Calculated properties

Within r²SCAN on HSE06 geometries, a Nb–O defect pair (Nb_Hf–O_i) in m-hafnium(IV) oxide (charge 0, spin 1/2, about C1 symmetry, nucleus: Hf with 8 O at 2.06 to 2.34 Å, 2.11 Å from the atom with the most spin) (remark: this charge is never the stable one) is found to have a net spin within the atom's Voronoi cell of -0.014 electrons.

Within r²SCAN on HSE06 geometries, a S–vacancy defect pair (SC–VC) in 4H-carborundum (P6_3mc, #186) (4H polytype, charge +1, spin 1/2, on the hexagonal site of C and the quasi-cubic site of C, about Cs symmetry, nucleus: Si with 2 C at 2.01 Å, 1 Si at 2.33 Å and 1 S at 2.44 Å, 2.66 Å from the atom with the most spin) is found to have a net spin within the atom's Voronoi cell of 0.116 electrons.